According to HSE06, Rb2Cd2OSeS (P-1) has an energy relative to the composition-weighted average of Rb2Cd2OSe2 and Rb2Cd2OS2 in their C2/m forms of 1.806 meV per atom.